With HSE06 hybrid DFT, we obtain for Cu₄GaGe (C2/m) a density of states within about 0.4 eV of the Fermi level of 0.182 states/eV per atom.

Calculations on a rhenium-for-titanium substitution (Re_Ti) in 1T-TiSe₂ (P3̄m1) (with 11.1% rhenium) with rVV10 yield a density of states within about 0.4 eV of the Fermi level of 0.451 states/eV per atom and a spin polarisation near the Fermi level of -1.48 %.

With DFT (PBEsol), we obtain for a neutral nickel vacancy (V_Ni) in Sr₃NiAg (P1̄) (30 atoms per supercell) a density of states within about 0.4 eV of the Fermi level of 0.827 states/eV per atom.

With DFT-LDA, we obtain for the (11-20) surface of IrB3 (P-6m2) (5.8 Å film) (remark: doubtful) a density of states within about 0.2 eV of the Fermi level of 0.398 states/eV per atom.

Calculations on a (100) slab of BaCuBSe₃ (C2/m) (15.4 Å slab) with HSE12s+SOC (remark: doubtful: it includes the strain energy of another functional's geometry) yield a surface energy of 0.3 J/m2.

With SCAN+rVV10, we obtain for an ultrathin sheet of FeTa₂S₆ (C2/m) (2-layer stack) a density of states within about 0.2 eV of the Fermi level of 0.149 states/eV per atom, a spin polarisation near the Fermi level of -22.17 % and a largest spin moment on one atom of 2.356 μB.

Calculations on a chlorine-for-oxygen substitution (Cl_O) (site 4 of 4) in Na₄CoO₄ (P1̄) (sublattice concentration 1/16) with r2SCAN meta-GGA (remark: not the ground state) yield a net spin moment of the cell of 19 μB and a largest spin moment on one atom of 3.064 μB.

With DFT (PBEsol), we obtain for ZnCdSb₂Te₄Cl₂ (C2/m) (remark: doubtful: the cell and its end members may not have kept one structure) an energy of mixing from CdSbTe2Cl and ZnSbTe2Cl in the C2/m structure of 13.39 meV/atom.